gas-phase reaction Si(CF3)(OMe)3 → Si(OMe)3 + CF3 by a collision-limit estimate on ωB97M-V//PBE0-D3(BJ) (remark: not checked against measurements) => upper limit of log10 k∞ (k∞ in s⁻¹) at 200 °C -24.9, upper limit of log10 k∞ (k∞ in s⁻¹) at 300 °C -17.1, upper limit of log10 k∞ (k∞ in s⁻¹) at 400 °C -11.7
gaseous SrH2, name: strontium dihydride by binary-encounter-Bethe (BEB) theory on Hartree-Fock orbitals with an ωB97M-V threshold (remark: not checked against measurements) => maximum total electron-impact ionization cross section 6.91 Å², electron energy at the ionization cross section maximum 37 eV
a shorted capacitor of wurtzite GaN (0001) between NiAl(110) electrodes, 8 cation planes thick, CsCl-type NiAl strained to fit the film, abrupt single-domain model, planes counted from the interface that the polarization points away from by r2SCAN+rVV10 (remark: not checked against measurements) => layer-averaged cation Bader charge (cation layer 7) 1.61 e, layer-averaged cation Bader charge (cation layer 8) 1.23 e
OH-terminated α-cristobalite SiO2(101) with 4.9 single Si-OH groups per nm², band of the bend of OH bonded to Si (mixed with the Si-O stretch of OH bonded to Si; the lower in wavenumber of 2 such; 2 modes per cell) at the reacting site before the step O-H* + MoOCl4 → O-MoOCl3* + HCl, 1.6 nm² supercell by r2SCAN+rVV10 (remark: such values missed their lab check in r2SCAN+rVV10) => harmonic band position averaged over modes with intensities as weights 904 1/cm, ω_harm (D in place of H) 660 1/cm
gas-phase ion-pair formation e⁻ + Hf(NH2)(NMe2) → Hf(NH2)⁺ + NMe2⁻ + e⁻ by ωB97M-V//ωB97X-D3(BJ) (remark: not checked against measurements; spin-contaminated) => thermochemical onset at 0 K 9.66 eV
amorphous InGaZnO4 with a low mass density of 5.24 g cm⁻³, Ga atom (with a share of the trapped electrons; neighbours O at 1.88, 1.89 and 1.90 Å; nearest metal Ga at 2.57 Å; 1.6 Å from the defect) at an O vacancy (charge 0; the missing O was bonded to 2 Ga and 2 Zn; nearest metals Ga at 1.5 Å, Ga at 1.6 Å, Zn at 2.5 Å, Zn at 3.3 Å and Zn at 3.6 Å) by HSE06 ΔSCF on r2SCAN geometries (remark: not checked against measurements; a learned potential made the glass) => Ga 2p core-level shift (CLS) from the mean Ga binding energy in the pristine film -0.38 eV
amorphous HfO2 film surface carrying 6.7 fluorine atoms per nm², reaction Hf* + 4 F* + 4 SiH4(g) → Hf vacancy + HfH4(g) + 4 SiH3F(g) at a top Hf atom (originally bonded to 5 F and 1 O), surface unit cell of 1.19 nm² by HSE06-D3(BJ)//r2SCAN+rVV10 (remark: r2SCAN+rVV10 missed its lab check on which materials etch; one patch of a glass that a learned potential made; the surface is metastable, as it has a lower form) => overall reaction energy per atom removed 8.79 eV
clean TiN (100) facet, reaction [C4H9S]* + WF6 → F* + [C4H9S]WF5 at a full inhibitor layer of butanethiol (bound by BuSH → C4H9S* + ½ H2; 5.6 per nm²), 1.78 nm² surface unit cell by optB88-vdW//r2SCAN+rVV10 (remark: not checked against measurements; other bonds change too; the reference layer relaxed to a lower form) => reaction energy from the separated reactants to the separated products 1.18 eV